[optB88-vdW] In2Sb4O8BrCl (space group I4/mmm) (remark: doubtful: the cell and its end members may not have kept one structure): enthalpy of mixing ΔH_mix from the P4/mmm end members InSb2O4Br and InSb2O4Cl = 2.131 meV/atom